Computed values

| formula | method | electron barrier from the first layer into the second layer [eV] | hole barrier from the first layer into the second layer [eV] | calculated band gap of the first layer [eV] | calculated band gap of the second layer [eV] |
|---|---|---|---|---|---|
| InAs0.1875P0.8125/InAs on InP(001) | HSE06+SOC | -0.386 | -0.462 | 1.166 | 0.319 |
| junction between In0.1875Al0.3125Ga0.5P and gallium phosphide on a (001) GaP substrate | HSE06+SOC | 0.231 | -0.094 | 2.081 | 2.218 |
| junction between In0.375Al0.4375Ga0.1875As and indium phosphide on a (001) InP substrate | HSE06+SOC | -0.151 | 0.260 | 1.276 | 1.384 |
| junction between Ga0.75Al0.25Sb and Ga0.9375Al0.0625Sb on a (110) Ga0.75Al0.25Sb substrate | HSE06+SOC | -0.169 | -0.092 | 0.867 | 0.606 |